With r²SCAN, we obtain for the (211) surface plane of Mo (molybdenum) a surface energy γ of 3.13 J m⁻². When Mo (bcc, Im-3m) is measured, the mean surface energy is 2.2 J/m².